Compound, Symmetry, Case, Functional, Volume [Å³ per atom]
Ta2Mn3Al, P4/mmm, -3.6% biaxial strain in the (110) plane, rMS-RPBEl, 13.0